DFT results

Within r2SCAN, Ca2Zn4InGe3 (P-4m2, tetragonal) (remark: metallic, and in good metals electrons carry most of the heat) is found to have a ratio of bulk modulus to shear modulus of 2.04, a longitudinal wave speed cL of 4.39 km s⁻¹, a shear-wave speed cs of 2.39 km s⁻¹, a mean acoustic wave velocity of 2.67 km s⁻¹, a characteristic Debye temperature Θ of 293 K and a κL,min of 0.70 W/mK.